First-principles data

formula	space group	system	theory	computed widest DOS gap near the Fermi level EF [eV]	computed E_gap (HOMO-LUMO) [eV]
trigonal ScGa2Al3N6	P3m1	V_N^0 (site 2 of 6), 36 atoms/cell	r2SCAN	1.274	0.525